Calculated properties

crystal  case  functional  remark  log10 of the backward rate constant in s⁻¹ (300 °C, per site at unit coverages)
surface reaction AlH(CH3)2* → Al(CH3)2* + H* over Al-terminated RuAl(100) with a preadsorbed ethylcyclopentadienyl density of 2.5 per nm²  1.61 nm² of surface per periodic cell  harmonic transition-state theory on RPBE//rev-vdW-DF2  the layer rearranges into a higher form than its reference, and a lower one may exist; an adsorbed state may be short-lived; the search may have missed a lower arrangement of the layer  12.5
reaction Rh(MeCp)* + O* → Rh(cyclo[C(CH2)CHCHCHCH])* + OH* on Rh(100)  -  harmonic transition-state theory on optB88-vdW//rev-vdW-DF2  the same calculation in rev-vdW-DF2 missed its lab check on barriers; an adsorbate's ring lies on the surface, and has nearly left its metal; the barrier may be far too high, as the path may not begin at the reactant's lowest pose  0.3
the reaction SiH4* → SiH3* + H* on Ru/Si-terminated CsCl-type RuSi(110) precovered with 8.2 Cl per nm²  0.97 nm² cell  harmonic transition-state theory on optB88-vdW//rev-vdW-DF2  the same calculation in rev-vdW-DF2 missed its lab check on clean surfaces' barriers; the surface itself rearranges; the layer rearranges into a lower form than its reference; the layer has a lower arrangement that the search missed; the layer rearranges into a higher form than its reference, and a lower one may exist; the search may have missed a lower arrangement of the layer  11.9
reaction Pt(CH3)2(cod)* → Pt(cyclo[CH2CH2CHCHCH2CHCHCH])(CH3)2* + H* on Pt(111)  cod: 1,5-cyclooctadiene  harmonic transition-state theory on rev-vdW-DF2  this method missed its lab check on barriers; an adsorbate's ring lies on the surface, and has nearly left its metal; it probably has a faster way to split  4.6
elementary step HCOOH* → HCOO* + H* on (CH3)3CN-covered Mo(321) with 3.0 preadsorbed (CH3)3CN per nm²  1.67 nm² of surface per periodic cell  harmonic transition-state theory on optB88-vdW//rev-vdW-DF2  the same calculation in rev-vdW-DF2 missed its lab check on clean surfaces' barriers; the layer rearranges into a higher form than its reference, and a lower one may exist; the layer has a lower arrangement that the search missed; counts from the reactant's rearranged layer; the search may have missed a lower arrangement of the layer  -7.4
NiCl2(ads) → NiCl(ads) + Cl(ads) on NiSi2(111) (Si termination, Si precoverage 15.6 nm⁻²)  1.15 nm² of surface per periodic cell  harmonic transition-state theory on r²SCAN+rVV10//rev-vdW-DF2  the same calculation in rev-vdW-DF2 missed its lab check on clean surfaces' barriers; an adsorbed state may be short-lived  8.7
reaction Hf(CH3OH)(MeCp)2N* → Hf(MeCp)2N* + CH3OH* on Hf/N-terminated HfN(100)  -  harmonic transition-state theory on optB88-vdW//rev-vdW-DF2  the same calculation in rev-vdW-DF2 missed its lab check on barriers; an adsorbate's ring lies on the surface, and has nearly left its metal  7.2
elementary step CFCCHC(CF2)O* → CF2CCHCCF* + O* on the Al/Cu-terminated θ-CuAl2(101) surface  -  harmonic transition-state theory on RPBE//rev-vdW-DF2  -  -3.8
SiH3CH3* → CH3* + SiH3* on TaSi2(10-12) with Si termination and a N(CH3)2 precoverage of 3.9 per nm²  1.53 nm² of surface per periodic cell  harmonic transition-state theory on rev-vdW-DF2  this method missed its lab check on clean surfaces' barriers; the surface itself rearranges; the layer rearranges into a higher form than its reference, and a lower one may exist; only an estimate, as no saddle converged  -7.0
SiH2Cl2* dissociation to SiHCl2* and H* on the Ni/Si-terminated NiSi(111) surface at a preadsorbed Cl coverage of 6.9 nm⁻²  1.16 nm² of surface per periodic cell  harmonic transition-state theory on rev-vdW-DF2  this method missed its lab check on clean surfaces' barriers; the layer rearranges into a higher form than its reference, and a lower one may exist  8.9
elementary step HCOOH* → CHOH* + O* on CH3-covered Ru(0001) with 5.9 preadsorbed CH3 per nm²  1.02 nm² of surface per periodic cell  harmonic transition-state theory on rev-vdW-DF2  this method missed its lab check on clean surfaces' barriers; an adsorbed state may be short-lived  3.6
the reaction Al(CH3CH(CH2)CH3)(EtCp)* → Al(EtCp)* + CH3CH(CH2)CH3* on Al-terminated Ni2Al3(10-11)  -  harmonic transition-state theory on rev-vdW-DF2  this method missed its lab check on barriers  3.9
reaction SiHCl3* → SiHCl2* + Cl* on Ni-terminated δ-Ni2Si(100) (axes b < a < c) precovered with 5.7 Cl per nm²  1.05 nm² of surface per periodic cell  harmonic transition-state theory on RPBE//rev-vdW-DF2  the layer rearranges into a higher form than its reference, and a lower one may exist; the barrier may be too high, as the path starts above the reactants' lowest state  2.3
the reaction Co(tmeda)Cl2* + Si(CH3)3* → Co(tmeda)Cl* + SiCl(CH3)3* on Co(0001)  tmeda: tetramethylethylenediamine  harmonic transition-state theory on r²SCAN+rVV10//rev-vdW-DF2  the same calculation in rev-vdW-DF2 missed its lab check on barriers; a pose with a barely broken bond is lower; the barrier may be far too high, as the path may not begin at the reactant's lowest pose; the path may not begin at the reactant's pose; only an estimate, as no saddle converged  2.7
the reaction SiHCl3* → SiHCl2* + Cl* on Si-terminated NbSi2(10-12) precovered with 3.9 N(CH3)2 per nm²  1.53 nm² cell  harmonic transition-state theory on RPBE//rev-vdW-DF2  the surface itself rearranges; the layer rearranges into a higher form than its reference, and a lower one may exist; the barrier may be too low, as DFT didn't follow the whole path  8.3
the reaction SiHI2* → SiI2* + H* on Si-terminated Mo3Si(110) precovered with 4.4 Cl per nm²  1.35 nm² cell  harmonic transition-state theory on rev-vdW-DF2  this method missed its lab check on clean surfaces' barriers  11.6